First-principles data

crystal  theory  remark  log10 of the maximum achievable doping in cm⁻³
GaAs with 10^20.45 zinc dopant atoms per cubic centimetre, synthesized at 900 °C with the anion share set to 0.65  HSE (33% exact exchange) defect energies in mass action  in holes, at the solubility limit  20.18